Calculations on HgMgTe₂ (P3m1, No. 156) with r2SCAN+rVV10 yield a Mg–Te nearest-neighbor distance of 2.78 angstrom and a Hg–Te nearest-neighbor distance of 2.83 angstrom. Calculations on C18H20N2NiO4 (P-1) with r2SCAN+rVV10 yield an energy offset between the first and second valence bands of 0.35 eV.